1. TiHf4C2N3 [Immm], P substitutional on C, 1/6 substitution: MACE-MPA-0 (machine-learned potential) substitution energy E_sub 1.42 eV
2. Al2Au8Mg [P-1], Si substitutional on Al, 1/6 substitution: PET-MAD-S 1.6 (machine-learned potential) substitution energy E_sub 1.26 eV
3. Zr4ScN4 [I4/m], P substitutional on N, 1/16 substitution: PBEsol substitution energy E_sub 2.73 eV
4. LuYLa2O6 [P2_1/c], Hf substitutional on Lu, 1/4 substitution: HSE06 substitution energy E_sub 2.20 eV
5. Cd2ZnSeTe2 [Cm], Br substituting for Se, 1 in 6: SCAN+rVV10 (remark: doubtful: it includes the strain energy of another functional's geometry) substitution energy E_sub 0.98 eV
6. Pb2Ti6O [P-3m1], Mn substitutional on Pb, 1/6 substitution: r2SCAN substitution energy E_sub 0.48 eV
7. Hf3Ge2 [P4/mbm], Ca substitutional on Hf (4-fold site), 1/18 substitution: HSE06 substitution energy E_sub 1.77 eV
8. NbTa2ZrN4 [P4mm], Hf substitutional on Zr, 1/4 substitution: MS-PBEl (remark: doubtful: it includes the strain energy of another functional's geometry) substitution energy E_sub -0.07 eV
9. Co6Zr2B [Fm-3m], Cu substitutional on Co, 1/24 substitution: r2SCAN+rVV10 (remark: doubtful: it includes the strain energy of another functional's geometry) substitution energy E_sub 0.52 eV
10. La2MgGeO6 [R-3], Hf substitutional on La, 1/8 substitution: optB88-vdW (remark: doubtful: it includes the strain energy of another functional's geometry) substitution energy E_sub 3.72 eV
11. WTi2C2Si [P63/mmc], Sn substituting for Si, 1 in 8: OFR2 (remark: doubtful: it includes the strain energy of another functional's geometry) substitution energy E_sub 0.49 eV
12. RhScLiSb [F-43m], Pd substitutional on Rh, 1/8 substitution: r2SCAN+rVV10 (remark: doubtful) substitution energy E_sub 1.16 eV
13. GaHg2AgS4 [I-42m], Pb substitutional on Ag, 1/4 substitution: LDA (remark: doubtful: it includes the strain energy of another functional's geometry) substitution energy E_sub 0.72 eV
14. BiGaO4 [Cmmm], Cl substitutional on O (next to 1 Bi and 2 Ga), 1/16 substitution: HSE06 (remark: doubtful: it includes the strain energy of another functional's geometry) substitution energy E_sub 1.54 eV
15. Pb2CdSeTe2 [P-3m1], Bi substituting for Te, 1 in 8: r2SCAN substitution energy E_sub 1.77 eV
16. fluorite-type PtSn2 [Fm-3m], Al substituting for Sn, 1 in 16: PET-OMAD-S (machine-learned potential) substitution energy E_sub -0.46 eV
17. Hf2ZrCN2 [C2/m], H substituting for N, 1 in 10: HSE06 substitution energy E_sub 3.16 eV
18. Al2YLa [P4/mmm], Pb substitutional on Al, 1/16 substitution: optB88-vdW (remark: doubtful: it includes the strain energy of another functional's geometry) substitution energy E_sub 0.11 eV
19. Sn3GeSSe7 [Cm], Sb substitutional on Se (site 6 of 7), 1/21 substitution: HSE06+D3(BJ) (remark: doubtful: it includes the strain energy of another functional's geometry) substitution energy E_sub 2.07 eV
20. ZrIr5P [P4/mmm], Hf substituting for Zr, 1 in 4: MACE-MPA-0 (machine-learned potential) substitution energy E_sub -0.44 eV
21. Al6C3N2 [R-3m], H substitutional on C (4-fold site), 1/9 substitution: HSE06 (remark: doubtful) substitution energy E_sub 2.43 eV
22. stannite ZnCu2GeSe4 [I-42m], Sn substitutional on Zn, 1/4 substitution: SevenNet-l3i5+D3(BJ) (machine-learned potential) substitution energy E_sub 1.08 eV
23. Pt2Rh2Ti3 [C2/m], Zn substitutional on Pt, 1/8 substitution: HSE06 substitution energy E_sub 1.24 eV
24. CuBi2O4 [P4/ncc], Mo substitutional on Bi, 1/8 substitution: r2SCAN+rVV10 (remark: not the ground state) substitution energy E_sub 0.03 eV
25. MgCdSSe [Pm], As substituting for S (next to 3 Cd and 1 Mg), 1 in 8: LDA (remark: doubtful: it includes the strain energy of another functional's geometry) substitution energy E_sub 2.69 eV
26. monoclinic Sr2SiO4, Ge substitutional on O (site 3 of 4), 1/16 substitution: HSE06 substitution energy E_sub 8.53 eV
27. Ti2VO5 [C2/c], Sn substituting for Ti, 1 in 8: PBEsol (remark: doubtful: it relaxed to a cell whose proportions differ from the given one's by over 8%) substitution energy E_sub 4.88 eV
28. TlTe [C2/c], Si substitutional on Tl, 1/16 substitution: r2SCAN substitution energy E_sub 1.30 eV
29. SnPd4Mn2Sb [R-3m], Cr substitutional on Mn, 1/8 substitution: r2SCAN+rVV10 substitution energy E_sub 0.69 eV
30. Al16Pt7Ti6 [Fm-3m], Ag substitutional on Pt (site 1 of 2), 1/7 substitution: PBEsol substitution energy E_sub 2.92 eV
31. GaCu2Zr [P6_3/mmc], Ti substitutional on Zr, 1/8 substitution: BEEF-vdW substitution energy E_sub 0.61 eV
32. Al5Mo [C2/c], Sr substitutional on Mo, 1/6 substitution: r2SCAN substitution energy E_sub 4.57 eV